Relaxed structures from a DFT study of these cases:
- N on O's site with added F near the interface of amorphous HfO2 on amorphous In2O3
- N on O's site near the interface of amorphous HfO2 on amorphous In2O3

They can include metastable forms and reference structures, such as a clean host or a free molecule. Learned potentials proposed many of the starting structures, and made any amorphous part.

A periodic cell (Hf40In52NO157, charge -1), relaxed in r2SCAN:
250
Lattice="11 0 0 0 11 0 0 0 26.2338" pbc="T T T"
O 10.905 9.493 0.043
Hf 5.398 5.542 0.229
Hf 7.737 8.21 0.236
O 5.851 9.526 0.238
O 0.018 4.55 0.279
O 9.519 7.192 0.292
In 9.822 0.237 0.591
O 1.092 0.832 0.563
O 3.789 6.575 0.638
O 7.725 0.897 0.715
In 1.704 5.752 0.797
O 2.745 3.71 0.989
O 2.798 9.664 1.154
In 5.744 0.409 1.376
In 0.757 2.912 1.379
In 4.409 8.387 1.54
O 3.788 1.296 1.589
O 8.694 9.442 1.668
O 9.914 1.971 1.842
O 6.547 7.463 1.825
In 7.966 2.903 2.011
O 5.56 4.761 2.045
In 10.674 8.424 1.991
O 1.379 7.276 2.3
In 2.152 0.16 2.473
O 6.096 2.132 2.583
In 4.187 3.169 2.647
O 0.942 4.684 2.735
O 8.296 4.728 3.069
O 0.24 10.205 3.182
O 5.663 10.209 3.178
O 1.367 1.943 3.284
In 7.479 9.096 3.327
In 6.589 5.972 3.434
O 4.215 7.643 3.513
In 10.221 5.404 3.698
O 9.73 7.487 3.676
In 10.282 1.375 3.866
O 8.247 1.955 4.018
In 2.401 6.564 3.962
O 3.435 4.622 4.17
In 6.356 0.978 4.501
O 2.745 10.562 4.505
O 4.306 2.127 4.561
In 1.529 3.634 4.589
O 10.386 3.39 4.686
O 7.015 7.607 4.661
O 7.946 10.397 4.889
In 4.365 9.139 4.991
In 0.91 9.693 5.205
O 0.949 5.62 5.303
In 8.322 3.58 5.439
O 6.426 5.026 5.366
O 2.314 8.071 5.524
O 10.708 0.506 5.697
In 8.925 7.558 5.67
In 4.794 3.793 5.766
O 9.171 5.512 5.752
O 5.152 10.894 6.049
In 3.223 0.979 6.061
O 6.702 2.428 6.146
O 1.817 2.652 6.423
O 10.398 8.885 6.479
In 9.006 10.554 6.628
O 4.748 8.101 6.834
In 10.766 4.987 7.033
In 6.125 6.378 7.078
O 4.254 5.314 7.187
In 2.857 6.936 7.252
O 7.666 7.911 7.311
O 4.233 2.426 7.396
O 9.676 3.085 7.372
In 0.326 1.588 7.5
O 1.896 10.92 7.458
In 5.981 1.329 7.742
O 1.657 5.151 8.028
O 7.448 10.804 8.027
O 10.205 6.541 8.346
In 5.92 9.26 8.27
O 10.154 0.05 8.389
In 2.927 3.608 8.48
O 7.377 5.04 8.531
In 0.278 9.164 8.617
O 1.778 7.763 8.769
O 4.649 10.948 8.88
In 8.331 7.014 9.144
O 5.984 7.328 9.158
O 1.514 2.144 9.318
In 8.705 3.388 9.278
In 2.615 0.282 9.506
O 6.612 2.295 9.53
O 9.522 8.807 9.749
O 10.503 4.288 9.819
In 0.784 6.016 9.762
In 8.636 10.753 9.975
O 4.047 4.146 10.112
In 6.05 4.441 10.087
O 6.592 9.809 10.414
O 1.301 9.972 10.417
O 9.343 1.732 10.612
In 5.586 0.683 10.737
In 0.343 2.87 11.067
O 3.605 7.273 11.135
O 3.619 1.027 11.236
O 7.851 4.153 11.222
O 7.95 7.161 11.214
In 5.712 7.806 11.196
O 1.641 4.705 11.483
O 0.485 7.145 11.481
O 5.761 5.714 11.78
In 2.098 8.57 11.792
In 3.656 5.306 11.934
In 9.672 8.207 11.862
O 8.938 10.224 12.071
O 6.733 0.988 12.388
In 8.231 2.48 12.376
O 0.971 1.592 12.716
O 10.205 3.66 12.816
In 7.713 5.691 12.768
In 3.096 2.046 12.955
In 0.238 5.492 12.989
O 4.372 3.616 13.121
O 5.937 8.564 13.138
In 10.475 10.983 13.286
O 9.491 6.709 13.432
O 0.079 9.021 13.356
In 7.197 10.178 13.376
N 3.174 9.072 13.471
O 9.246 1.545 13.986
O 7.159 3.438 14.075
O 3.981 6.027 14.147
O 1.496 4.02 14.248
O 3.651 1.021 14.641
Hf 0.107 2.656 14.587
O 6.741 5.958 14.593
Hf 4.478 8.058 14.644
In 2.228 10.368 14.729
Hf 5.349 4.304 14.789
O 0.77 6.484 14.778
O 8.684 9.264 14.758
O 0.508 0.549 15.109
O 6.865 0.378 15.168
Hf 10.437 8.047 15.156
Hf 2.407 5.528 15.534
Hf 7.913 2.235 15.598
O 9.648 3.656 15.616
O 6.139 8.449 15.816
O 1.159 8.861 15.785
O 3.554 3.858 15.925
Hf 4.87 0.592 16.222
O 5.888 2.65 16.237
O 3.798 9.782 16.176
O 9.217 6.562 16.294
O 3.326 7.201 16.303
Hf 7.116 6.866 16.421
Hf 8.063 10.104 16.536
O 9.117 0.871 16.578
O 0.864 2.456 16.594
O 5.657 5.39 16.698
O 10.043 9.456 16.954
Hf 9.379 4.762 17.275
Hf 0.077 0.745 17.376
O 1.732 5.08 17.386
Hf 2.311 8.568 17.384
O 8.018 3.262 17.455
O 6.236 10.733 17.506
Hf 2.547 3.13 17.639
O 3.648 1.197 17.658
O 7.809 8.383 17.773
O 1.504 10.418 17.938
Hf 6.217 4.023 17.981
O 7.625 5.637 18.244
O 0.667 7.514 18.173
O 4.381 3.475 18.543
O 10.591 4.467 18.784
Hf 9.932 8.625 18.827
O 8.455 10.39 18.832
O 10.077 1.542 19.025
O 1.484 1.683 18.952
Hf 6.551 9.668 19.14
O 3.167 9.026 19.256
Hf 2.905 0.152 19.39
Hf 1.202 5.844 19.376
O 5.819 7.83 19.427
O 2.114 3.897 19.634
O 3.151 6.255 19.621
O 9.07 7.176 19.905
O 4.952 10.732 19.912
Hf 0.23 2.931 20.114
O 6.124 4.477 20.086
Hf 7.14 6.401 20.225
O 10.488 9.882 20.28
Hf 8.934 0.596 20.419
Hf 4.077 3.667 20.511
O 7.195 1.786 20.585
Hf 4.021 7.651 20.576
O 0.523 7.416 20.71
O 3.65 1.703 20.796
O 7.167 10.226 21.069
O 0.286 4.923 21.186
O 1.929 10.729 21.227
O 9.574 2.485 21.318
O 8.42 5.135 21.311
Hf 5.617 0.768 21.537
O 5.494 6.644 21.598
Hf 7.444 3.476 21.816
Hf 0.852 9.087 21.779
Hf 9.887 6.538 21.855
O 1.086 2.46 21.979
O 3.2 4.716 21.97
O 7.814 7.602 21.987
O 5.372 2.85 22.141
O 2.787 8.007 22.13
O 9.315 0.115 22.363
O 10.018 8.524 22.678
O 4.258 10.903 22.727
Hf 2.474 1.053 22.818
Hf 8.046 9.553 22.888
Hf 1.307 4.446 23.015
O 6.485 4.75 23.236
Hf 10.235 1.768 23.255
O 0.547 6.416 23.302
Hf 6.598 6.757 23.444
O 6.784 0.295 23.507
O 8.207 2.741 23.479
Hf 4.441 4.389 23.594
O 6.193 8.791 23.677
O 0.809 0.565 23.789
O 2.994 2.808 23.813
O 10.72 3.646 23.947
O 9.056 6.305 23.906
O 1.168 8.989 23.881
Hf 2.652 7.285 24.106
O 4.659 6.384 24.159
O 2.536 5.222 24.444
Hf 5.049 10.289 24.54
Hf 10.478 7.86 24.733
O 8.609 9.053 24.822
O 3.14 0.412 24.862
O 3.553 8.905 24.944
O 9.367 1.109 24.991
Hf 7.435 1.768 25.084
In 9.392 4.73 25.277
O 5.481 1.145 25.549
O 4.957 3.868 25.502
O 6.875 6.587 25.555
Hf 1.814 10.072 25.601
O 1.285 7.333 25.68
In 3.526 2.23 25.873
O 7.876 3.565 26.15

A periodic cell (Hf40In52NO157, charge +2, net moment 1 μB), relaxed in r2SCAN:
250
Lattice="11 0 0 0 11 0 0 0 26.2338" pbc="T T T"
Hf 5.438 5.575 0.224
Hf 7.718 8.165 0.213
O 5.844 9.515 0.23
O 9.528 7.213 0.319
O 10.917 4.598 0.426
O 1.066 0.874 0.507
O 3.768 6.547 0.533
In 9.822 0.227 0.63
O 7.724 0.873 0.725
In 1.714 5.748 0.759
O 2.682 3.729 0.961
O 2.8 9.753 1.082
In 5.706 0.403 1.343
In 0.74 2.899 1.296
In 4.298 8.362 1.434
O 3.77 1.342 1.55
O 6.401 7.316 1.638
O 8.648 9.396 1.658
O 9.884 2.019 1.835
In 10.692 8.412 1.9
In 7.91 2.906 1.982
O 5.516 4.704 2.014
O 1.507 7.422 2.142
In 2.112 0.222 2.402
O 6.076 2.094 2.59
In 4.162 3.157 2.636
O 0.999 4.923 2.86
O 0.158 10.3 3.034
O 8.162 4.743 3.086
O 1.352 2.052 3.225
O 5.557 10.236 3.182
In 7.404 9.235 3.278
In 6.37 6.027 3.399
O 4.219 7.565 3.438
In 10.088 5.423 3.533
O 9.985 7.531 3.726
In 2.317 6.572 3.848
In 10.279 1.519 3.856
O 8.234 2.033 4.045
O 3.477 4.6 4.14
O 2.65 10.638 4.435
In 6.3 1.026 4.512
O 7.094 7.638 4.466
O 4.318 2.086 4.595
In 1.548 3.709 4.585
O 10.402 3.535 4.704
In 4.192 9.141 4.848
O 7.812 10.471 4.903
In 0.758 9.71 5.002
In 8.213 3.713 5.346
O 6.329 5.109 5.374
O 2.179 8.174 5.373
O 10.675 0.568 5.644
O 9.176 5.584 5.64
O 1.288 5.682 5.576
In 8.889 7.614 5.59
In 4.732 3.802 5.781
In 3.163 0.98 6.046
O 5.053 10.769 6.122
O 6.66 2.489 6.156
O 1.802 2.689 6.39
O 10.304 8.993 6.436
In 8.922 10.694 6.589
O 4.556 7.994 6.651
In 10.735 5.014 6.923
In 5.971 6.425 7.079
In 2.58 6.856 7.068
O 7.518 7.957 7.151
O 4.141 5.28 7.267
O 4.171 2.416 7.435
O 9.652 3.213 7.441
O 1.857 0.006 7.475
In 0.291 1.696 7.467
In 5.991 1.479 7.828
In 5.699 9.437 7.823
O 7.365 10.858 8.049
O 1.524 5.151 8.135
O 10.047 0.22 8.313
O 10.063 6.518 8.268
In 0.26 9.356 8.414
In 2.935 3.725 8.491
O 7.246 5.256 8.586
O 1.701 7.833 8.793
O 4.719 0.061 8.985
In 8.235 7.233 9.011
O 5.863 7.785 9.115
O 1.468 2.295 9.31
In 8.658 3.58 9.315
In 2.671 0.505 9.443
O 6.622 2.514 9.554
O 9.484 8.921 9.648
In 0.585 6.084 9.719
In 8.647 10.903 9.962
O 10.361 4.427 10.136
In 5.979 4.619 10.137
O 1.105 10.334 10.129
O 4.018 4.114 10.212
O 9.273 1.893 10.626
In 5.576 0.985 10.835
O 6.713 10.172 10.872
In 0.29 2.824 11.079
O 7.832 7.282 11.127
In 5.781 8.198 11.148
O 3.571 1.086 11.292
In 1.706 8.821 11.3
O 7.686 4.382 11.391
O 0.302 7.274 11.417
O 1.664 4.982 11.5
O 5.482 6.075 11.653
In 9.518 8.29 11.782
N 3.678 8.512 11.95
In 3.643 5.14 12.097
O 9.091 10.298 12.061
O 6.715 1.342 12.506
In 8.3 2.713 12.469
O 0.968 1.629 12.719
In 7.506 5.981 12.791
O 10.257 3.703 12.901
In 0.164 5.559 12.909
In 3.043 2.099 13.054
O 4.553 3.507 13.14
O 0.844 9.436 13.12
In 7.203 10.403 13.139
O 6.173 8.592 13.235
O 3.572 8.662 13.275
O 9.455 6.87 13.417
In 10.413 10.854 13.564
O 9.298 1.567 13.99
O 3.974 5.924 14.119
O 1.717 3.867 14.164
O 7.306 3.564 14.283
O 3.693 0.757 14.476
Hf 0.217 2.613 14.572
O 6.492 6.124 14.613
O 9.114 9.344 14.637
In 2.284 10.174 14.563
Hf 4.904 7.836 14.749
O 0.757 6.301 14.768
Hf 5.425 4.186 14.871
O 7.008 0.236 15.115
O 0.641 0.518 15.155
Hf 10.453 7.863 15.294
Hf 2.465 5.417 15.511
Hf 8.018 2.108 15.621
O 9.753 3.527 15.678
O 1.267 8.703 15.656
O 4.001 9.547 15.805
O 3.651 3.762 15.931
O 6.493 8.397 15.859
Hf 4.972 0.47 16.129
O 5.953 2.454 16.215
O 9.233 6.378 16.27
O 3.492 7.065 16.299
Hf 8.162 9.944 16.507
O 9.245 0.697 16.551
O 0.981 2.442 16.586
Hf 7.248 6.722 16.618
O 5.819 5.199 16.764
O 10.063 9.1 16.945
Hf 9.452 4.573 17.329
Hf 2.373 8.42 17.331
Hf 0.223 0.729 17.357
O 1.845 4.986 17.379
O 6.292 10.589 17.435
O 3.703 1.002 17.536
O 8.107 3.064 17.51
Hf 2.652 3.041 17.652
O 7.884 8.232 17.863
O 1.551 10.285 17.859
Hf 6.331 3.833 18.076
O 0.773 7.381 18.072
O 7.75 5.467 18.321
O 4.493 3.253 18.564
O 10.706 4.361 18.778
O 8.544 10.301 18.77
O 1.591 1.586 18.914
Hf 10.059 8.511 18.918
O 10.171 1.482 19.003
O 3.268 8.944 19.134
Hf 6.628 9.585 19.123
Hf 2.99 0.044 19.358
Hf 1.298 5.749 19.361
O 5.878 7.746 19.392
O 2.209 3.808 19.623
O 3.223 6.196 19.589
O 9.113 7.105 19.934
O 5.021 10.642 19.891
Hf 0.316 2.841 20.121
O 6.159 4.408 20.106
Hf 7.182 6.337 20.272
O 10.545 9.867 20.293
Hf 9.005 0.53 20.388
O 7.253 1.737 20.55
Hf 4.15 3.568 20.531
Hf 4.074 7.602 20.547
O 0.532 7.413 20.573
O 3.71 1.605 20.787
O 7.25 10.167 21.027
O 0.362 4.861 21.152
O 1.999 10.644 21.183
O 9.646 2.411 21.308
O 8.488 5.055 21.31
Hf 5.688 0.695 21.529
O 5.516 6.604 21.572
Hf 7.501 3.408 21.824
Hf 9.954 6.463 21.847
Hf 0.907 9.028 21.768
O 3.268 4.66 21.948
O 1.15 2.393 21.968
O 7.845 7.525 21.991
O 5.431 2.765 22.145
O 2.815 7.964 22.079
O 9.352 0.072 22.354
O 10.05 8.463 22.643
O 4.303 10.836 22.696
Hf 2.548 1.003 22.784
Hf 8.089 9.506 22.869
Hf 1.381 4.39 22.995
O 6.518 4.72 23.191
O 0.663 6.393 23.188
Hf 10.288 1.704 23.262
Hf 6.592 6.736 23.432
O 6.822 0.266 23.467
O 8.291 2.731 23.498
Hf 4.49 4.358 23.595
O 6.208 8.769 23.645
O 0.873 0.495 23.772
O 3.033 2.778 23.775
O 9.196 6.239 23.903
O 1.187 8.946 23.851
O 10.831 3.574 23.994
O 4.677 6.364 24.129
Hf 2.658 7.245 24.081
O 2.57 5.18 24.431
Hf 5.065 10.257 24.527
Hf 10.482 7.83 24.712
O 3.186 0.418 24.825
O 8.606 8.986 24.791
O 3.542 8.891 24.924
O 9.397 1.044 24.989
Hf 7.469 1.716 25.072
In 9.414 4.639 25.241
O 5.509 1.127 25.519
O 4.977 3.873 25.51
O 6.955 6.519 25.476
Hf 1.8 10.113 25.511
O 1.252 7.257 25.618
In 3.545 2.255 25.838
O 7.881 3.519 26.13
O 10.909 9.507 26.226

A periodic cell (FHf40In52NO157, charge +4), relaxed in r2SCAN:
251
Lattice="11 0 0 0 11 0 0 0 26.2338" pbc="T T T"
Hf 5.239 5.453 0.101
O 10.93 4.431 0.193
O 9.451 7.145 0.267
Hf 7.71 8.169 0.253
O 5.736 9.497 0.265
O 1 0.797 0.525
O 3.645 6.527 0.524
In 9.727 0.179 0.595
O 7.619 0.893 0.723
In 1.566 5.649 0.807
O 2.668 3.668 0.936
O 2.656 9.661 1.125
In 0.644 2.812 1.33
In 5.663 0.399 1.391
In 4.242 8.344 1.369
O 3.719 1.28 1.583
O 8.684 9.49 1.595
O 9.83 1.873 1.902
O 6.619 7.609 1.936
In 10.655 8.427 1.941
In 7.915 2.816 1.958
O 5.46 4.855 1.969
O 1.279 7.173 2.291
In 2.104 0.16 2.484
O 6.003 2.212 2.55
In 4.111 3.224 2.574
O 0.765 4.544 2.646
O 8.185 4.624 3.108
O 0.286 10.134 3.191
O 1.239 1.898 3.305
In 6.544 6.054 3.34
In 7.477 9.15 3.305
O 5.751 10.369 3.33
O 4.153 7.774 3.402
O 9.535 7.439 3.458
In 10.144 5.434 3.589
In 2.412 6.631 3.938
In 10.2 1.314 3.959
O 8.157 1.784 4.065
O 3.335 4.669 4.075
In 6.161 1.173 4.499
O 4.19 2.204 4.548
In 1.442 3.638 4.502
O 2.745 10.655 4.59
O 10.25 3.421 4.81
O 6.826 7.689 4.766
O 8.715 9.908 4.792
In 4.383 9.24 4.916
O 0.84 5.686 5.102
In 8.141 3.728 5.189
O 6.309 5.145 5.235
In 0.914 9.703 5.181
In 9 7.815 5.487
O 2.397 8.115 5.508
In 4.681 3.931 5.7
O 9.036 5.712 5.656
O 10.799 0.542 5.824
O 6.549 2.648 6.009
In 3.251 1.096 6.128
O 5.203 10.94 6.097
O 1.834 2.815 6.412
In 6.12 6.731 6.665
O 10.684 8.84 6.673
In 9.092 10.531 6.738
In 10.702 5.034 6.772
O 4.8 8.377 6.949
O 4.211 5.529 7.034
O 7.887 8.587 7.176
In 2.914 7.14 7.273
O 4.216 2.612 7.449
In 0.354 1.716 7.561
O 2.051 0.108 7.687
O 10.004 3.286 7.693
O 7.613 0.47 7.93
O 1.494 5.508 7.942
In 6.04 9.905 7.904
In 6.172 2.001 7.971
In 2.827 3.927 8.318
O 9.657 5.946 8.437
O 10.21 0.056 8.541
In 0.651 9.546 8.633
O 7.054 3.716 8.656
O 6.483 6.71 8.778
In 8.504 7.612 8.932
O 2.094 8.035 8.933
O 5.063 0.486 9.117
O 1.555 2.417 9.284
In 9.01 4.077 9.408
In 2.898 0.75 9.572
In 0.595 6.371 9.644
O 7.28 9.455 9.676
O 10.42 8.183 9.838
O 3.918 4.63 9.93
In 5.939 4.932 9.879
In 8.635 0.201 10.004
O 9.416 2.172 10.465
O 1.531 10.309 10.512
O 10.629 4.841 10.68
In 6.103 8 10.711
O 4.546 9.322 10.72
O 8.035 7.19 11.041
In 2.655 8.584 11.041
In 0.402 2.853 11.055
O 7.6 4.322 11.227
In 5.321 0.213 11.362
O 3.667 1.389 11.384
O 1.801 6.723 11.413
O 5.498 6.201 11.587
O 7.282 0.794 11.678
In 9.712 8.111 11.849
O 9.591 10.253 11.757
In 3.511 5.358 11.926
O 1.895 4.045 12.001
In 8.306 2.668 12.31
O 0.975 1.521 12.598
In 7.564 5.817 12.681
In 0.735 10.464 12.651
O 6.783 8.993 12.753
O 10.198 3.455 12.937
In 0.237 5.261 12.898
O 2.547 9.295 13.05
In 2.917 2.409 13.087
O 4.501 3.804 13.14
O 9.481 6.495 13.236
O 10.998 8.625 13.367
In 8.228 10.595 13.357
F 5.231 0.128 13.532
O 5.002 8.21 13.478
N 6.03 8.784 13.789
O 9.082 1.42 13.908
O 3.303 6.185 13.937
O 7.21 3.38 14.093
Hf 10.992 2.2 14.496
O 1.418 3.622 14.493
O 6.563 5.976 14.505
Hf 3.092 8.127 14.575
O 0.418 0.152 14.682
O 3.401 1.287 14.796
Hf 5.424 4.147 14.827
O 0.624 6.272 14.776
O 8.692 9.05 14.824
O 7.091 0.265 15.11
Hf 10.486 7.942 15.17
Hf 2.22 5.21 15.505
Hf 7.958 2.149 15.6
Hf 5.044 0.451 15.73
O 9.718 3.378 15.694
O 1.415 8.691 15.712
O 3.945 9.642 15.721
In 2.141 10.906 15.779
O 3.597 3.793 15.988
O 5.896 2.472 16.118
O 9.143 6.379 16.233
Hf 7.142 6.606 16.389
O 3.163 6.942 16.381
Hf 8.105 10.03 16.53
O 9.206 0.757 16.575
O 0.914 1.804 16.553
O 5.663 5.2 16.682
O 10.036 9.224 17.037
Hf 9.401 4.577 17.24
O 7.001 8.368 17.178
O 1.439 4.699 17.303
O 3.469 0.857 17.41
O 6.201 10.778 17.355
Hf 2.554 2.847 17.534
O 7.981 3.134 17.465
Hf 10.895 0.479 17.682
Hf 2.245 8.123 17.66
O 1.48 10.112 17.894
Hf 6.183 3.837 17.995
O 0.52 7.199 18.049
O 7.59 5.531 18.18
O 4.379 3.074 18.506
O 10.447 4.273 18.849
O 8.368 10.051 18.767
O 1.368 1.448 19.021
Hf 10.066 8.47 18.988
Hf 6.364 9.611 18.987
O 9.888 1.467 19.07
Hf 1.092 5.565 19.313
O 2.917 6.412 19.25
O 3.249 8.952 19.263
Hf 2.902 0.02 19.371
O 2.112 3.728 19.526
O 5.737 7.766 19.457
O 8.835 7.218 19.794
O 4.932 10.775 19.804
O 6.002 4.394 20.01
Hf 0.146 2.764 20.149
Hf 7.019 6.316 20.227
O 10.502 9.929 20.237
Hf 8.773 0.446 20.436
O 7.12 1.708 20.549
Hf 4.032 3.45 20.461
O 0.324 7.396 20.548
Hf 3.929 7.454 20.572
O 3.541 1.543 20.828
O 7.075 10.127 20.987
O 0.274 4.811 21.124
O 8.376 5.04 21.22
O 1.912 10.555 21.212
O 9.489 2.349 21.334
Hf 5.569 0.658 21.543
O 5.39 6.515 21.588
Hf 7.412 3.381 21.795
O 3.168 4.663 21.8
Hf 0.815 8.982 21.808
Hf 9.777 6.461 21.853
O 1.017 2.335 21.956
O 7.724 7.473 21.978
O 5.319 2.748 22.091
O 2.658 7.833 22.079
O 9.195 0.009 22.346
O 9.927 8.443 22.628
O 4.191 10.762 22.687
Hf 2.425 0.944 22.779
Hf 7.932 9.449 22.868
Hf 1.247 4.337 22.955
O 6.437 4.676 23.172
O 0.412 6.317 23.216
Hf 10.156 1.644 23.261
O 6.692 0.209 23.455
O 8.139 2.671 23.471
Hf 4.375 4.319 23.481
Hf 6.56 6.664 23.491
O 2.92 2.747 23.706
O 6.1 8.698 23.659
O 0.74 0.428 23.753
O 10.656 3.544 23.871
O 8.928 6.216 23.881
O 1.109 8.873 23.868
Hf 2.58 7.205 24.142
O 4.617 6.283 24.166
O 2.492 5.145 24.315
Hf 4.974 10.217 24.527
Hf 10.388 7.78 24.715
O 3.078 0.375 24.805
O 8.52 8.968 24.779
O 9.268 1.021 24.986
O 3.465 8.845 24.965
Hf 7.337 1.713 25.075
In 9.316 4.605 25.198
O 4.888 3.752 25.385
O 5.405 1.063 25.523
O 6.767 6.55 25.615
O 1.163 7.164 25.631
Hf 1.709 10.076 25.555
In 3.453 2.181 25.822
O 7.795 3.499 26.116
O 10.841 9.43 26.21

A periodic cell (FHf40In52NO157, charge +1, net moment 1 μB), relaxed in r2SCAN:
251
Lattice="11 0 0 0 11 0 0 0 26.2338" pbc="T T T"
O 10.862 9.412 0.01
Hf 5.27 5.415 0.141
O 10.978 4.42 0.195
O 9.486 7.135 0.325
Hf 7.731 8.151 0.276
O 5.78 9.455 0.277
In 9.754 0.157 0.614
O 1.047 0.754 0.554
O 3.698 6.486 0.64
O 7.658 0.841 0.72
In 1.608 5.63 0.828
O 2.703 3.624 0.982
O 2.686 9.579 1.177
In 0.676 2.787 1.338
In 5.711 0.349 1.429
In 4.328 8.32 1.446
O 3.747 1.216 1.605
O 8.692 9.455 1.648
O 9.856 1.862 1.889
In 7.935 2.846 1.976
O 5.546 4.769 1.986
O 6.638 7.579 1.974
In 10.662 8.408 1.968
O 1.228 7.099 2.371
In 2.117 0.116 2.5
O 6.062 2.122 2.57
In 4.181 3.128 2.614
O 0.768 4.5 2.666
O 8.279 4.692 3.072
O 0.265 10.108 3.207
O 1.251 1.857 3.307
O 5.72 10.251 3.305
In 6.595 6.005 3.357
In 7.523 9.088 3.389
O 4.202 7.684 3.464
In 10.196 5.468 3.623
O 9.557 7.551 3.618
In 10.206 1.36 3.979
O 8.209 1.98 4.004
In 2.458 6.574 3.979
O 3.376 4.588 4.071
In 1.488 3.587 4.506
In 6.378 0.981 4.587
O 4.285 2.093 4.555
O 2.745 10.607 4.592
O 6.929 7.595 4.836
O 10.319 3.408 4.891
O 8.152 10.43 4.856
In 4.378 9.187 4.952
O 0.882 5.658 5.108
O 6.354 5.043 5.217
In 0.931 9.671 5.187
In 8.156 3.707 5.271
O 2.401 8.071 5.547
In 4.747 3.803 5.699
O 9.095 5.624 5.673
In 9.01 7.687 5.659
O 10.759 0.486 5.808
O 6.613 2.509 6.075
O 5.184 10.831 6.122
In 3.328 1.033 6.154
O 1.881 2.693 6.375
O 10.626 8.828 6.595
In 6.1 6.592 6.702
In 10.779 4.941 6.775
In 9.013 10.561 6.753
O 4.223 5.467 6.932
O 4.814 8.279 6.943
O 7.946 8.66 7.205
In 2.964 7.076 7.321
O 4.252 2.603 7.46
In 0.422 1.64 7.55
O 2.042 0.012 7.695
O 10.115 3.23 7.745
O 1.544 5.411 7.934
O 7.579 0.506 8.033
In 5.967 9.84 7.987
In 6.204 2.107 8.169
In 2.926 3.895 8.417
O 7.185 3.961 8.399
O 9.713 5.99 8.385
O 10.215 0.031 8.531
In 0.618 9.5 8.634
O 6.532 6.693 8.747
O 2.004 7.949 8.919
In 8.435 7.602 8.984
O 5.004 0.425 9.066
O 1.664 2.332 9.296
In 9.038 4.095 9.362
In 2.917 0.598 9.62
In 0.603 6.355 9.595
O 7.264 9.44 9.705
O 3.897 5.076 9.807
O 10.377 8.168 9.814
In 5.991 4.924 9.885
In 8.604 0.23 9.988
F 5.52 2.81 10.13
O 4.456 9.17 10.293
O 9.465 2.181 10.436
O 10.675 4.819 10.627
O 1.5 10.171 10.56
In 0.43 2.846 10.994
In 6.095 8.143 11.033
O 8.013 7.257 11.131
In 2.688 8.45 11.067
In 5.397 0.078 11.242
O 7.717 4.388 11.172
O 3.631 1.042 11.523
O 1.765 6.607 11.463
O 7.267 0.937 11.585
O 5.558 6.215 11.688
In 9.724 8.175 11.812
O 9.487 10.286 11.768
O 2.015 3.959 11.9
In 3.602 5.314 11.921
In 8.293 2.676 12.278
In 0.534 10.575 12.539
O 0.976 1.566 12.572
O 6.202 9.586 12.584
In 7.681 5.809 12.682
In 0.359 5.258 12.785
O 10.194 3.511 12.913
In 2.972 2.333 13.069
O 4.548 3.697 13.052
O 9.609 6.554 13.213
O 0.185 8.63 13.176
N 3.259 8.76 13.192
O 2.607 9.924 13.346
In 7.92 10.577 13.297
O 9.018 1.396 13.876
O 7.117 3.292 14.045
O 3.877 5.969 14.203
O 1.484 3.645 14.425
Hf 10.972 2.294 14.473
O 6.776 5.831 14.502
O 0.778 6.217 14.634
O 0.328 0.245 14.656
O 3.639 1.108 14.712
O 8.762 9.088 14.746
Hf 5.387 4.216 14.765
Hf 10.54 7.838 14.93
Hf 4.291 7.911 14.978
O 6.9 0.302 15.121
In 2.135 10.663 15.352
Hf 2.328 5.246 15.5
Hf 7.911 2.158 15.564
O 6.103 8.197 15.618
O 9.685 3.411 15.666
O 1.214 8.649 15.681
O 3.593 3.718 15.944
O 3.857 9.654 15.998
Hf 4.97 0.588 16.138
O 5.892 2.534 16.236
O 9.246 6.378 16.174
Hf 7.198 6.723 16.363
O 0.935 1.937 16.504
O 3.241 7.008 16.462
Hf 8.118 10.008 16.473
O 9.116 0.786 16.552
O 5.691 5.316 16.644
O 10.123 9.516 17.08
Hf 9.397 4.605 17.241
O 1.594 4.821 17.332
O 6.227 10.529 17.407
Hf 10.928 0.525 17.544
O 7.98 3.177 17.455
Hf 2.1 8.312 17.466
O 3.671 1.033 17.626
Hf 2.514 2.902 17.586
O 7.826 8.276 17.654
O 1.638 10.317 17.681
Hf 6.193 3.95 17.968
O 7.624 5.558 18.217
O 0.518 7.299 18.155
O 4.343 3.348 18.498
O 10.528 4.293 18.808
Hf 9.846 8.503 18.843
O 8.399 10.259 18.855
O 1.403 1.452 18.993
O 9.967 1.448 19.066
Hf 6.504 9.536 19.092
O 3.037 8.879 19.253
Hf 1.134 5.635 19.394
O 5.771 7.7 19.388
Hf 2.895 10.994 19.358
O 2.069 3.702 19.588
O 3.066 6.136 19.559
O 8.956 7.106 19.939
O 4.916 10.568 19.873
Hf 0.18 2.769 20.142
O 6.071 4.371 20.06
Hf 7.073 6.281 20.244
O 10.53 9.776 20.196
Hf 8.823 0.489 20.452
Hf 4.036 3.507 20.467
O 7.128 1.673 20.579
Hf 3.964 7.496 20.56
O 3.635 1.541 20.749
O 0.452 7.257 20.687
O 7.106 10.103 21.06
O 0.261 4.767 21.177
O 1.917 10.573 21.227
O 9.511 2.355 21.346
O 8.38 5.01 21.301
Hf 5.559 0.627 21.525
O 5.43 6.542 21.606
Hf 7.4 3.359 21.823
Hf 0.829 8.934 21.759
O 3.152 4.575 21.911
Hf 9.822 6.421 21.867
O 1.04 2.299 21.976
O 7.748 7.473 22.022
O 5.32 2.729 22.123
O 2.733 7.844 22.119
O 9.271 10.969 22.352
O 9.975 8.403 22.654
O 4.212 10.77 22.721
Hf 2.422 0.911 22.814
Hf 7.981 9.428 22.895
Hf 1.267 4.308 23.007
O 6.441 4.647 23.219
Hf 10.181 1.618 23.27
O 0.46 6.272 23.304
O 6.727 0.183 23.497
O 8.156 2.636 23.488
Hf 4.388 4.261 23.538
Hf 6.564 6.646 23.498
O 6.138 8.677 23.703
O 0.766 0.422 23.808
O 2.929 2.692 23.783
O 10.672 3.501 23.909
O 8.963 6.2 23.928
O 1.132 8.851 23.871
Hf 2.603 7.173 24.129
O 4.626 6.247 24.196
O 2.507 5.109 24.395
Hf 5.001 10.191 24.55
Hf 10.429 7.748 24.736
O 3.1 0.308 24.849
O 8.566 8.943 24.815
O 9.299 0.988 24.995
O 3.503 8.794 24.981
Hf 7.36 1.664 25.088
In 9.342 4.574 25.217
O 4.907 3.71 25.441
O 5.425 1.026 25.557
O 6.783 6.531 25.646
Hf 1.751 9.991 25.586
O 1.223 7.196 25.685
In 3.464 2.122 25.867
O 7.821 3.47 26.128
